Calculated properties

unsupported 5-cation-layer (111) slab cleaved from ferroelectric o-HfO2 (Pca21), polar axis c, with 1 × (F⁻ added on the positive face and H⁺ added on the negative face) per 45 Å² cell; r2SCAN+rVV10 (remark: not checked against measurements); mean bond length of F bound to 1 cation (at the polarization's positive face): 1.94 Å; mean Bader charge of F bound to 1 cation (at the polarization's positive face): -0.72 e; average M–O_2c bond length on the positive polar face: 1.98 Å; average Bader charge of O_2c on the P+ surface: -1.24 e; average M–O_3c bond length on the positive polar face: 2.15 Å; average Bader charge of O_3c on the P+ surface: -1.33 e
h-BN (P63/mmc), Sb on B's site; r2SCAN+rVV10; N_unpaired (q = +2): 0.0; N_unpaired (q = +1): 1; N_unpaired (q = 0): 0.0; N_unpaired (q = -2): 0.0; μ_Sb in the PAW sphere at defect charge state q = +1: 0.20 μ_B
amorphous indium zinc oxide with an atomic In:Zn ratio of 5:1, In atom (neighbours O at 2.11, 2.14, 2.17, 2.17 and 2.30 Å; nearest metal Zn at 3.00 Å; 2.15 Å from the defect) at an O vacancy (charge +2; the missing O was bonded to 4 In; nearest metals In at 2.1 Å, In at 2.2 Å, In at 2.4 Å, In at 2.8 Å and In at 3.6 Å); r2SCAN meta-GGA (remark: such values missed their lab check, which had only other elements; a learned potential made the glass); ¹¹⁵In quadrupolar coupling constant C_Q: 281 MHz; η (EFG): 0.64
gaseous NiCp2; ωB97M-V//PBE0-D3(BJ); ground-state spin multiplicity (2S+1): 3
elemental tantalum (Ta) (No. 229), one oxygen atom captured by a single vacancy, O next to 5 Ta; r2SCAN meta-GGA (remark: not checked against measurements); ZPE-uncorrected E_bind(O_i–vacancy) with attraction taken as positive: 0.88 eV; Eb of interstitial O to the vacancy (with ZPE, Eb > 0 for attraction): 0.88 eV
bare Ir(111), surface Ir atom (bonded to 9 Ir, and to Cl and W of the adsorbate; 0.2 Å above the adsorbate-free surface's top heavy atom; one of 2 alike) beside reacted WCl6 (split into Cl5W (on Ir) and Cl (on Ir)), coverage 0.98 per nm²; r2SCAN+rVV10 (remark: other products may be lower); shortest Ir-Ir bond distance: 2.67 Å; largest bonded Ir–Ir distance: 2.81 Å; surface–adsorbate Ir–Cl bond length: 2.42 Å; surface–adsorbate Ir–W bond length: 2.73 Å
alpha-quartz silicon(IV) oxide, (Zr_Si + V_O) complex, charge +1, spin 1/2, about C1 symmetry, nucleus: Zr with 3 O at 1.89 Å, part of the defect, 3.03 Å from the atom with the most spin; r2SCAN on HSE06 geometries (remark: this charge is never the stable one); ⁹¹Zr quadrupole coupling constant CQ: -38.5 MHz; atomic spin population (Voronoi partitioning): 0.279 electrons
clean (110) surface of tungsten, reaction Hf(NMe2)4 → C8H23HfN4* + H* (by C-H scission; Hf(NMe2)4 = tetrakis(dimethylamido)hafnium) at a full inhibitor layer of 1,2-ethanedithiol (bound by ethanedithiol → C2H4* + 2 S* + H2; 2.0 per nm²), less one molecule per cell,, 1.48 nm² cell, gas at 10 Pa; transition-state theory on r2SCAN+rVV10 (remark: not checked against measurements; with estimated vibrations); activation energy of the reaction from the adsorbed state, from the local Arrhenius slope at 250 °C: 0.22 eV; log10 of the prefactor of the reaction from the adsorbed state in s⁻¹ at 250 °C: 13.1; log10 of the first-order rate constant for reaction of the adsorbed species, in s⁻¹, at 250 °C: 11.0; log kb (base 10, backward reaction, s⁻¹) at 250 °C: 8.5; log10 of the fraction of impinging molecules that react at 250 °C: 0.0